DFT results

[r²SCAN] SnS2 [Fd-3m]: bulk modulus = 45 GPa, shear modulus = 30 GPa, Young's modulus = 73 GPa; vs expt.: SnS2 (berndtite, P-3m1): bulk modulus 29 GPa (single crystal, linear P-V fit to 5 GPa, static compression)
[r²SCAN] AgSbS [#62]: bulk modulus = 46 GPa, shear modulus = 12 GPa, Young's modulus = 33.3 GPa
[r²SCAN] CoTi2O5 (cobalt dititanate) [#63]: bulk modulus = 190 GPa, shear modulus = 67.8 GPa, Young's modulus = 182 GPa